Computed values

Ga5Sb2AsSe3 (Pmm2) was studied in PBEsol, where its formation energy per atom equals -0.3 eV/atom.
Within r2SCAN, Hf3Mo4N7 (C2/m) is found to have a formation energy per atom of -1.0 eV/atom.